When the (010) surface plane of Cs$_4$PtO$_4$ [#12] (film 9.9 angstroms in thickness) is calculated with SG4, the mean density of states in a window of roughly ±0.2 eV centred on E$_F$ is 1.301 states/eV per atom.
We ran MS1 on a neutral Tl vacancy (9-fold site) in Tl3FeCl5 [Fmmm] (36-atom cell, from the pure elements) (remark: doubtful: it includes the strain energy of another functional's geometry) and found that its E$_f$ is 1.0 eV.
We ran rev-vdW-DF2 on a nanosheet of Hf$_2$ZrTiSe$_8$ [#3] (1-layer slab) and found that its IP is 5.6 eV.
When Ca$_2$Ta$_2$O$_7$ [#227] is calculated with r²SCANh, the theoretical max. energy gap near E$_F$ is 3.562 eV and the theoretical E$_{gap}$ (HOMO-LUMO) is 3.562 eV.
When a neutral Cu interstitial in RuTlTeO6 [P312] (27-atom cell, from the pure elements) is calculated with BEEF-vdW (remark: doubtful: it includes the strain energy of another functional's geometry), the E$_f$ is 1.0 eV.
When a neutral Cr vacancy in CrCo5As [P4/mmm] (28-atom cell, from the pure elements) is calculated with r2SCAN meta-GGA (remark: doubtful), the E$_f$ is 1.8 eV.
When the (010) surface of RbAgH2Br4 [I222] (4.0 Å film) is calculated with HSE06 hybrid DFT, the slab thickness d between the centres of the outermost atoms is 2.136 Å and the closest atom–atom distance is 1.705 Å.
When the (100) surface of HfCoPt2 [I4/mmm] (7.8 Å film) is calculated with PET-OMat-S (machine-learned potential), the surface energy is 2.1 J m⁻².
We ran r2SCAN meta-GGA on Zr$_4$GaPN$_2$ [#187] and found that its theoretical band gap is 0.0 eV.
We ran DFT (PBEsol) on a neutral H interstitial in Pd5CuAl6 [P2/m] (24-atom cell, from the pure elements) and found that its E$_f$ is 0.8 eV.
We ran r2SCAN meta-GGA on FeRh4Ni [Pm] and found that its mean density of states in a window of roughly ±0.4 eV centred on E$_F$ is 1.113 states/eV per atom, its spin polarization near the Fermi level is -6.68 % and its maximum site-projected spin moment is 3.235 μ_B.
When an Au substitutional on Pd (Au$_\text{Pd}$) (site 1 of 2) in D022 NbPd$_3$ (sublattice concentration 1/27) is calculated with DFT-LDA, the mean density of states in a window of roughly ±0.4 eV centred on E$_F$ is 0.519 states/eV per atom.
When a Hg substitutional on In (Hg$_\text{In}$) in InTaO$_4$ [#30] (sublattice concentration 1/4) is calculated with HSE06 hybrid DFT, the theoretical max. energy gap near E$_F$ is 2.806 eV, the theoretical E$_{gap}$ (HOMO-LUMO) is 1.471 eV, the net μ$_{spin}$ per cell is 1 μ_B and the maximum site-projected spin moment is 0.263 μ_B.
We ran DFT (PBEsol) on an Er substitutional on La (Er$_\text{La}$) in orthorhombic perovskite LaGaO$_3$ (sublattice concentration 1/8) and found that its a-axis length is 5.503 Å, its lattice parameter b is 7.749 Å, its unit-cell edge length c is 5.469 Å, its mean distance between the dopant and its 8 nearest neighbours is 2.464 Å and its change in cell volume per atom is -0.695 %.
We ran MACE-MPA-0+D3(BJ) (machine-learned potential) on Bi2S2Te [R-3m] and found that its C44 is 14.89 GPa and its Poisson's ratio (Voigt–Reuss–Hill average) is 0.258.
When AlGaS$_2$I$_2$ [#7] is calculated with r²SCAN+D3(BJ), the calculated density is 3.878 g/cm³, the mean nearest-neighbour (NN) spacing is 2.352 Å, the a-axis length is 6.403 Å, the lattice parameter b is 9.046 Å, the unit-cell edge length c is 6.405 Å and the β (conventional cell) is 106.8 degrees.
When TiMoCo$_3$Pt$_3$ [#115] is calculated with DFT (PBEsol), the cell volume per atom is 13 Å³ per atom.
When the (110) surface of In2SnSe [I-42d] (4.5 Å film) is calculated with HSE06 hybrid DFT, the theoretical band gap is 1.6 eV.
When Al$_5$P$_4$Sb [#82] is calculated with SevenNet-0 (machine-learned potential), the G$_{Hill}$ is 34.88 GPa, the Young's modulus (Voigt–Reuss–Hill average) is 91.94 GPa, the C11 is 124.1 GPa, the C12 is 60.17 GPa, the C13 is 67.42 GPa and the C33 is 119.6 GPa.
When the (010) surface plane of W$_5$Ag [#65] (film 13.9 angstroms in thickness) is calculated with r2SCAN meta-GGA, the mean density of states in a window of roughly ±0.2 eV centred on E$_F$ is 0.899 states/eV per atom.
When ScTa$_8$ [#139] is calculated with PET-OMAD-S (machine-learned potential), the G$_{Hill}$ is 21.35 GPa, the Young's modulus (Voigt–Reuss–Hill average) is 61.12 GPa, the C11 is 164.5 GPa, the C12 is 143.3 GPa, the C13 is 134.5 GPa and the C33 is 180.1 GPa.
We ran HSE12s on a thin film exposing the (10$\bar{1}$1) face of CoNi$_2$Al$_2$ (approximately 9 Å thick, indexed in the ordered unit cell, with Si on the outermost Al sites) (remark: doubtful) and found that its work function Φ is 4.4 eV.
We ran r²SCAN+D3(BJ) on the (110) surface of Bi2Ge2O7 [C2/m] (11.3 Å film) and found that its theoretical lowest direct band-gap energy E$_{dir}$ is 2.876 eV.
We ran HSE06 hybrid DFT on a Co substitutional on Ir (Co$_\text{Ir}$) in ZrTaIr$_2$ [#123] (sublattice concentration 1/16) and found that its mean density of states in a window of roughly ±0.4 eV centred on E$_F$ is 0.477 states/eV per atom.